Mg4LaGa3 (P4/mmm), neutral Ga vacancy (9-fold site), 32-atom cell, from the pure elements by OFR2 (remark: doubtful: it includes the strain energy of another functional's geometry) => ΔE_f 1.93 eV
AuSn4Sb2 (C2/m), (100) surface, 5.9 Å film by MVS => work function Φ 4.35 eV
In3Rh2 (P-3m1, trigonal), (0001)-oriented surface, 21.9 Å film by r²SCAN => ⟨d_NN⟩ 2.723 Å, separation of the film's two opposite outermost atomic planes 20.29 Å, shortest interatomic distance d_min 2.713 Å
SnGaCu2La (P4/nmm, tetragonal), (100)-oriented surface, 6.6 Å film by HISS (remark: doubtful: the cells may differ in a second way, such as a distortion that only some of them made, so their differences needn't come from the stated change) => work function Φ 3.88 eV
ZnHgCdTe3 (P3m1, trigonal), (11-20)-oriented surface, 6.7 Å film by r²SCAN => ionization energy 5.37 eV
Zr3ScS (Pm-3m, cubic) by r²SCAN => electronic DOS in a window of about ±0.4 eV centered on the Fermi energy 0.825 states/eV per atom, isotropic shear modulus μ (Hill approximation) 60.04 GPa, modulus of elasticity (Hill average) 151.8 GPa, elastic stiffness coefficient c11 232.4 GPa, elastic stiffness coefficient c12 44.84 GPa, elastic stiffness coefficient c44 44.19 GPa
In2Ca2SrGe (Cmcm, orthorhombic), (010)-oriented surface, 5.8 Å film by HSE => work function Φ 2.82 eV
KTlCdSnTe4 (I222), (010) surface, 4.2 Å film by HSE => E_vac − E_CBM 4.16 eV